## tetragonal intermetallic Ti5InBi2 (No. 140)
OFR2 results
remark: doubtful: it includes the strain energy of another functional's geometry
formation energy per atom: -0.22 eV/atom

## Ta2Te3 (P21/m)
DFT-PBEsol results
calculated E_gap: 0.00 eV

## rhombohedral BiInO3 (bismuth indate) (No. 161), (11-20)-oriented surface, 11.7 Å film
DFT-r2SCAN results
surface energy σ: 1.08 J m⁻²

## monoclinic Pt3TeS2Se3 (No. 8), S_Se^{×} center (site 3 of 3), 27-atom cell, from the pure elements
DFT-r2SCAN results
remark: doubtful: it includes the strain energy of another functional's geometry
defect formation enthalpy ΔH_f: -0.05 eV

## monoclinic intermetallic Ni3Cu (No. 12), Vac_Ni^{×} center (next to 4 Cu and 8 Ni), 36-atom cell
DFT-r2SCAN results
mean outward relaxation of the nearest neighbours around the defect: -0.025 Å
largest displacement magnitude among host-lattice atoms: 0.047 Å

## cubic intermetallic AgCu4Bi (No. 216), Pt_Ag center, 1 in 4
DFT-HSE06 results
remark: doubtful
average DOS within approximately ±0.4 eV of the Fermi level: 0.216 states/eV per atom

## monoclinic LiH3NI (No. 4), Vac_H^{×} center (site 1 of 3), 24-atom cell
HSE06+D3(BJ) results
calculated E_LUMO − E_HOMO: 2.554 eV
net spin magnetisation per cell: 1 μB

## AgBSe2, Ga_B center in a sheet, 1 in 8
r²SCAN+D3(BJ) results
remark: doubtful
CBM depth below vacuum: 3.83 eV

## ZrPtSe2Te2 (P3m1), As substituting for Se (next to 3 Zr), 1 in 8
HSE06+D3(BJ) results
average DOS within approximately ±0.4 eV of the Fermi level: 0.153 states/eV per atom

## orthorhombic intermetallic RuNiCu(010) surface (No. 44), 9.0 Å film
optB86b-vdW results
remark: doubtful: it includes the strain energy of another functional's geometry
surface energy σ: 2.44 J m⁻²

## trigonal intermetallic IrCo4Ag3(11-20) surface (No. 156), 6.7 Å film
DFT-r2SCAN results
surface energy σ: 1.52 J m⁻²

## Ag2Cu2TeO6, (010)-cut slab, about 9 Å thick (on the ordered crystal's own axes)
BEEF-vdW results
remark: not the ground state
calculated E_gap: 0.00 eV

## orthorhombic Ba2VN3 (barium vanadium nitride) (No. 64), Ge_N center (site 2 of 3), 1 in 12
MS2 results
remark: doubtful: it includes the strain energy of another functional's geometry
energy of substitution: 3.18 eV

## trigonal In2PAs (No. 156), Vac_P^{×} center (site 3 of 4), 48-atom cell
r²SCAN+D3(BJ)-ATM results
remark: doubtful: the moment doesn't fit the electron count, so bands are partly filled on this k-mesh
net spin magnetisation per cell: 0.875 μB
largest local magnetic moment (spin contribution): 0.074 μB

## Sb2Te2SeS (P-1)
DFT-r2SCAN results
remark: doubtful: this method may have relaxed the cell to another structure than the given one
directionally averaged hole effective mass (harmonic mean): 0.685 m0
Voigt–Reuss–Hill shear modulus: 5.79 GPa
VRH Young's modulus: 14.80 GPa
highest zone-center phonon frequency of the computed cell: 341.0 cm⁻¹

## cubic AlN (aluminum nitride) (No. 216), Mn_Al center, 1 in 27
SCAN0 results
net spin magnetisation per cell: 4 μB
largest local magnetic moment (spin contribution): 3.792 μB